Crystal, Symmetry, Theory, Result
triclinic C₁₈H₁₆O₄S₂, P-1, DFT-r2SCAN, non-SOC r2SCAN band gap 1.00 eV
rhombohedral H₆O₆Rb₃Sc, R-3c, DFT-r2SCAN, Sc NQCC (absolute value) 4.16 MHz; highest ν_NQR(Sc) 0.892 MHz; electric field gradient Vzz at O 14.0 ×10²¹ V/m²; O quadrupolar asymmetry parameter ηQ 0.02; O NQCC (absolute value) 8.67 MHz; highest ν_NQR(O) 2.60 MHz
tetragonal CuLaOP, P4/nmm, DFT-r2SCAN, CIELAB lightness L* 59; color coordinate a* -4; b* coordinate in CIELAB colour space 3; CIELAB chroma 5
tetragonal Ba₄NZn₄, I4/mmm, DFT-r2SCAN, Zn–N nearest-neighbor distance 1.95 Å; Ba–N nearest-neighbor distance 2.78 Å; Ba–Zn nearest-neighbor distance 3.40 Å